Compound; Symmetry; System; Method; Computed widest gap near the Fermi level [eV]; Computed gap between filled and empty levels [eV]
KLiTe (potassium lithium telluride); P4/nmm, no. 129; substitutional Co on the Li site (Co_Li), 12.5% Co doping, +1.5% biaxial strain in the (001) plane; PBEsol; 0.486; 0.000